First-principles data

## LiGeBiSe3 (P3m1, no. 156)
rev-vdW-DF2 results
Debye temperature from elastic wave velocities: 224.8 K